Computed values

GaN (P63mc) with Sn on 2.78% of the N sites (1.2×10²¹ cm⁻³), periodic array of neutral dopants, at the undoped r2SCAN lattice, no spin-orbit coupling; LAK on r2SCAN geometries (remark: not checked against measurements); share of the conduction band edge on Sn: 1.0 %; spin splitting of the conduction band edge (minority minus majority): 0.018 eV
clean Mo(110) surface, surface Mo atom (bonded to 10 Mo, and to N of the adsorbate; 0.1 Å above the adsorbate-free surface's top heavy atom; one of 5 alike) beside the adsorbed product of the step Ti(NMe2)3* → Ti(NMe2)2* + NMe2* (earlier: Ti(NMe2)4 dissociates at its bond to NMe2), adsorbed at a surface density of 0.89 × 10¹⁴ per cm²; r2SCAN ΔSCF on r2SCAN+rVV10 geometries (remark: its lab check passed, but had no case like this; the product may have lower forms); core-level Mo 3d5/2 binding energy (from the Fermi level, calibrated to one measured line): 227.78 eV; core-level Mo 3d5/2 binding-energy shift (relative to the substrate's own line): -0.11 eV; initial-state part of the Mo 3d5/2 shift (relative to the substrate's own line): -0.01 eV; final-state (screening) part of the Mo 3d5/2 shift (relative to the substrate's own line): -0.10 eV
uncoated AlN(10-10) substrate, ordered monolayer of the amine C12H27N (R-NH2 → RNH2*, R = dodecyl), packing density 4.32 molecules/nm², 2 per supercell; BEEF-vdW on rev-vdW-DF2 geometries (remark: not checked against measurements; protons moved, so the layer isn't quite the equation's product); reaction energy per molecule (from the uncoated surface and the gas, negative if favourable): -2.86 eV
gaseous V(NMe2)4, name: tetrakis(dimethylamido)vanadium; binary-encounter-Bethe (BEB) theory on Hartree-Fock orbitals with an ωB97M-V threshold (remark: not checked against measurements); electron-impact ionization rate coefficient (Maxwellian electrons, kT = 2 eV): 1.1e-15 m³/s; electron-impact ionization rate coefficient (Maxwellian electrons, kT = 3 eV): 7.2e-15 m³/s
α-cristobalite SiO2(101) with 4.9 single silanols per nm², reaction O-Cu(acac)* + H2O → O-Cu(OH)* + Hacac (co-reactant's ligand exchange; following O-H* + Cu(acac)2 → O-Cu(acac)* + Hacac; the grafted Cu is bonded to one O of the surface), 1.63 nm² cell; ωB97M-V//r2SCAN+rVV10 with a CCSD(T) cluster correction (remark: not checked against measurements); adsorption energy before reaction (negative if bound): -1.00 eV; reaction energy (from the separated reactants to the adsorbed products, before desorption): 0.21 eV
fluorinated bixbyite Y2O3(111), with 3.1 F per nm², reaction Y* + pyridine(g) → Y(py)* (py = pyridine) at a top Y atom (originally bonded to 3 O and 3 F), 1.94 nm² cell; rev-vdW-DF2//r2SCAN+rVV10 (remark: not checked against measurements; a state may be metastable); reaction energy of the ligand's uptake: -0.60 eV
S substituting for Al at the coincidence interface of Al-terminated θ-CuAl2(001) with Ta-terminated WC-type TaN(0001), one solute atom per 1.08 nm², matched at 3:15 surface cells, rotated by 15°, TaN strained by 0.1% and -3.7%; RPBE (remark: the same calculation in r2SCAN missed its lab check; an idealized interface, with no sites tried inside the TaN; the conductor would break within itself first; the fracture surfaces are metastable); Rice-Wang change in the work of separation per solute atom (negative if embrittling) (solute on the TaN fracture surface): -3.16 eV
HfO2 (Pca21), In on Hf's site, net spin 1 μB at charge -2 and 0 μB at charge -3; DFT-HSE06 (remark: one charge is never the lowest (negative U); the same atoms are lower as another defect; such barriers missed their lab check, and real ones can be far lower); classical capture barrier from the configuration-coordinate curves (electron capture at charge -2): 0.09 eV
polar o-phase HfO2 (Pca2_1) doped with Mg on 3.12% of cation sites, with 1.56% of the O sites vacant for charge compensation and a further 1.56% vacant uncompensated, zero pressure, single Hf31MgO62 SQS realization, lowest switching path found with all atoms free to move independently, 32 f.u.; DFT (LDA) (remark: not checked against measurements; may be too high; a path that begins at a vacancy wasn't tried); switching barrier: 53.6 meV per formula unit
adsorbate-free CoSi2(111) cut to expose an intact Si-Co-Si sandwich layer, C atom (bonded to H and 2 C; one of 4 alike) of intact adsorbed ZrCp(NMe2)3, adsorbed at a surface density of 0.91 × 10¹⁴ per cm²; r2SCAN+rVV10 (remark: partly dissociated, with a bond stretched by over 18%); bond length C-H: 1.08 Å; shortest bond length C-C: 1.38 Å; longest bond length C-C: 1.43 Å; height above the adsorbate-free surface's top heavy atom: 5.6 Å
monoclinic NiTa2Se7 (C2/m, #12), r²SCAN geometry, b < a < c setting; r2SCAN + spin-orbit coupling + Boltzmann transport with a constant mean free path (remark: not checked against measurements; without dispersion, so weakly bound layers or chains may lie too far apart; its Fermi surface is small, so slight doping could change this greatly); transverse orbital magnetoresistance Δρ/ρ (averaged over three axes, with field times mean free path at 100 T nm): 3.3 %; transverse orbital magnetoresistance Δρ/ρ (averaged over three axes, with field times mean free path at 1000 T nm): 100 %; longitudinal orbital magnetoresistance Δρ/ρ (averaged over three axes, with field times mean free path at 100 T nm): 1.2 %; longitudinal orbital magnetoresistance Δρ/ρ (averaged over three axes, with field times mean free path at 1000 T nm): 17 %
Si dangling bond bonded to two O atoms and one Si atom near the interface between SiO2 and Si(110), 1.4 Å into the amorphous SiO2 from interface 1, total charge 0, reaction: Si• + H2 → Si-H + H; DFT-r2SCAN (remark: one path at one site in one model; the same calculation in HSE06 missed its lab check); reaction energy from separated reactants to separated products: 0.84 eV
amorphous Ga-Zn-O with Ga:Zn = 1:2, Ga atom (with a share of the trapped electrons; neighbours O at 1.84, 1.91 and 1.94 Å; nearest metal Ga at 2.47 Å; 2.56 Å from the defect) at interstitial H (charge -1; as a hydroxyl; nearest metals Zn at 2.4 Å, Zn at 2.5 Å, Ga at 2.6 Å, Zn at 2.7 Å and Ga at 3.2 Å); HSE06 on r2SCAN geometries (remark: such values missed their lab check; a learned potential made the glass; the structure isn't a minimum in HSE06; metals trap two of the electrons, and in HSE06 such forms are almost never as stable as charge +1; includes a lasting rearrangement of the glass); quadrupole coupling C_Q of ⁷¹Ga: -22.7 MHz; field-gradient asymmetry η: 0.87
the reaction SiCl4* → SiCl3* + Cl* on Si-terminated Mo3Si(110) precovered with 11.8 N per nm², 1.35 nm² cell; harmonic transition-state theory on rev-vdW-DF2 (remark: this method missed its lab check on clean surfaces' barriers; the surface itself rearranges; the layer rearranges into a lower form than its reference; the layer has a lower arrangement that the search missed; counts from the reactant's rearranged layer; may include a further rebuilding of the surface); log10 of the forward rate constant in s⁻¹ (200 °C): 7.9; log10 of the forward rate constant in s⁻¹ (300 °C): 8.6; log10 of the forward rate constant in s⁻¹ (400 °C): 9.1
Co at the coincidence interface of Ir(111) with bcc Ta(110), one solute atom per 0.77 nm², matched at 6:5 surface cells, rotated by 19.5°, Ta strained by 0.8% and -1.3%; DFT-PBEsol (remark: not checked against measurements; an idealized interface, with no sites tried inside the Ta); segregation energy from a substitutional site in bulk Ir (negative if bound) (most stable site): -0.06 eV
yttrium-doped AlN, hexagonal BN-like polymorph with planarity enforced, 33.3% cation-site doping, 0% biaxial strain relative to the wurtzite phase's (0001) plane, one Al32Y16N48 SQS cell; r2SCAN+rVV10 (remark: not checked against measurements); lattice constant a: 3.346 Å; lattice constant c: 4.911 Å